Computed values

MgLaIr2Ge2 (magnesium lanthanum iridium germanide) (P-3m1) was studied in HSEsol, where its D(E) averaged from about 0.4 eV below to about 0.4 eV above EF equals 0.357 states/eV per atom.

Within DFT-PBEsol, AuAgCuIn intermetallic (P3m1) (remark: without LO-TO splitting) is found to have a highest-frequency Γ mode without LO–TO splitting of 204 cm-1.

Within DFT-PBEsol, a V_Pd× center in CaPdAlSi2 (calcium palladium aluminum silicide) (I-4m2) (45-atom cell) is found to have a D(E) averaged from about 0.4 eV below to about 0.4 eV above EF of 0.222 states/eV per atom.

Ca substituting for Y in Y2WO6 (P42/mnm) (1 in 8) was studied in DFT-r2SCAN, where its substitution energy E_sub equals 3.96 eV.

The (010) surface of SrZn2Al5 intermetallic (Immm) (14.6 Å film) was studied in r2SCAN+SOC (remark: doubtful: it includes the strain energy of another functional's geometry), where its surface energy equals 0.91 J m⁻².

Within r2SCAN+SOC, Nb2C (Pnma) is found to have a D(E) averaged from about 0.4 eV below to about 0.4 eV above EF of 0.373 states/eV per atom.

Pd5CuAs (palladium copper arsenide) (P4/mmm) was studied in AM05, where its D(E) averaged from about 0.4 eV below to about 0.4 eV above EF equals 0.670 states/eV per atom.

Within r2SCAN+SOC, a Sb_Te center (site 2 of 4) in Hg8SeTe7 (P-42m) (1 in 14) (remark: doubtful: it includes the strain energy of another functional's geometry) is found to have a substitution energy E_sub of 0.75 eV.

Within r2SCAN-L, CrPdPt2 intermetallic (P4/mmm) is found to have a magnetic moment per atom of 0.69 μB per atom.

A Hf_Zr center (site 1 of 2) in Zr3Ti2N5 (zirconium titanium nitride) (C2/m) (1 in 15) was studied in DFT-HSE06, where its D(E) averaged from about 0.4 eV below to about 0.4 eV above EF equals 0.302 states/eV per atom.

The (001) surface of Mg5Pt6Al intermetallic (Immm) (18.7 Å film) was studied in r2SCAN+SOC, where its calculated energy gap equals 0.00 eV.

Within rev-vdW-DF2, BaPdAgZn (R3m) is found to have a D(E) averaged from about 0.2 eV below to about 0.2 eV above EF of 0.402 states/eV per atom and a mean Fermi velocity ⟨vF⟩ of 5.651 10⁵ m/s.

Within SevenNet-l3i5 (machine-learned potential), BaMgAg intermetallic (P4/nmm) (remark: without LO-TO splitting) is found to have a highest-frequency Γ mode without LO–TO splitting of 177 cm-1.

Ti3Zn2Ga intermetallic (Cmmm) was studied in MACE-MPA-0 (machine-learned potential), where its wavenumber of the lowest-lying optical phonon at the Brillouin zone centre (negative if imaginary) equals 126.4 cm-1.

Ce2O2S (P-3m1) was studied in PET-OMat-S (machine-learned potential), where its volume per atom equals 18.4 Å3/atom.

Within DFT (LDA), a N_O center (site 3 of 3) in V2O5 (vanadia) (P21/c) (10% N) is found to have a total spin moment ms of the cell of 1 Bohr magnetons and a maximum spin magnetic moment on a single atom of 0.467 Bohr magnetons.

A Ge_Al center in L12 titanium trialuminide (Pm-3m) (1 in 24) was studied in BLYP, where its D(E) averaged from about 0.4 eV below to about 0.4 eV above EF equals 0.563 states/eV per atom.

Within HISS, K substituting for Sr in Sr2PdAg (P4/mmm) (1 in 16) is found to have a D(E) averaged from about 0.4 eV below to about 0.4 eV above EF of 0.373 states/eV per atom.

A nanosheet of CaZnAsCl (R-3m) (1 layer) was studied in DFT (LDA), where its directionally averaged hole effective mass (harmonic mean) equals 0.217 m_e.

Within SCAN+rVV10, Ti2Ta2N3 (titanium tantalum nitride) (Fmmm) is found to have a D(E) averaged from about 0.4 eV below to about 0.4 eV above EF of 0.445 states/eV per atom.

A neutral Ni vacancy (4-fold site) in ScNi6P4 (P-6m2) (33-atom cell) was studied in DFT-HSE06, where its D(E) averaged from about 0.4 eV below to about 0.4 eV above EF equals 0.325 states/eV per atom.

A V_Sn× center (site 2 of 3) in InAuNiSn intermetallic (P3m1) (36-atom cell) was studied in DFT-PBEsol, where its D(E) averaged from about 0.4 eV below to about 0.4 eV above EF equals 0.441 states/eV per atom.

Within DFT-r2SCAN, a Sb_Se center in cubic sodium tetraselenophosphate (I-43m) (1 in 16) is found to have a unit-cell edge length a of 7.352 Å, a mean dopant–nearest-neighbour distance of 2.500 Å and a relative change in volume per atom of 1.636 %.

Within DFT-PBEsol, W2Ru5Ir (I4/mmm) is found to have a D(E) averaged from about 0.4 eV below to about 0.4 eV above EF of 0.765 states/eV per atom.

A Cl_S center (next to 3 Zr) in ZrSnS2Se2 (P3m1) (25% Cl) was studied in r2SCAN+D3(BJ), where its unit-cell edge length a equals 3.716 Å, its c equals 12.15 Å, its ⟨d⟩ from the doped site to its 3 NNs equals 2.676 Å and its relative change in volume per atom equals -0.460 %.

Within DFT-PBEsol, a Pd_Sc× center (next to 8 Pd and 6 Sc) in Sc4IrPd3 intermetallic (P4/mmm) (32-atom cell, from the pure elements) is found to have a formation energy E_f of 0.57 eV.

A (100) thin film of FeCo4Ge (iron cobalt germanide) (about 15 Å thick (on the ordered crystal's own axes), with Pt for the outermost Co) was studied in SOGGA, where its D(E) averaged from about 0.2 eV below to about 0.2 eV above EF equals 1.008 states/eV per atom, its degree of spin polarisation around EF equals -48.74 % and its maximum spin magnetic moment on a single atom equals 2.598 Bohr magnetons.

A S_Se center (5-fold site) in Pd3Se4 (palladium selenide) (P-1) (1 in 20) was studied in DFT-PBEsol, where its unit-cell edge length a equals 3.826 Å, its unit-cell edge length b equals 6.335 Å, its c equals 6.480 Å, its ⟨d⟩ from the doped site to its 5 NNs equals 2.523 Å and its relative change in volume per atom equals -0.662 %.

Within vdW-DF-cx, a V_Sr× center (site 1 of 2) in Sr5Cu2O8 (strontium copper oxide) (I4/mmm) (45-atom cell) (remark: doubtful: the moment doesn't fit the electron count, so bands are partly filled on this k-mesh) is found to have a total spin moment ms of the cell of 1.713 Bohr magnetons and a maximum spin magnetic moment on a single atom of 0.081 Bohr magnetons.

Within HISS, a Si_In center (site 1 of 2) in CuZn3InS5 (copper zinc indium sulfide) (P1) (1 in 4) (remark: doubtful: the cell isn't fully relaxed) is found to have a calculated widest gap in the density of states around EF of 1.574 eV, a calculated electronic gap between occupied and empty levels of 1.086 eV, a total spin moment ms of the cell of 1 Bohr magnetons and a maximum spin magnetic moment on a single atom of 0.257 Bohr magnetons.

Within DFT-r2SCAN, Mg6SeS2Te3 (P31m) is found to have an elastic-constant Debye temperature TD of 242.8 K.

Within optB88-vdW, a Te_Sn× center in SnGeSeTe (R3m) (28-atom cell) (remark: doubtful: the moment doesn't fit the electron count, so bands are partly filled on this k-mesh) is found to have a total spin moment ms of the cell of 0.514 Bohr magnetons and a maximum spin magnetic moment on a single atom of 0.195 Bohr magnetons.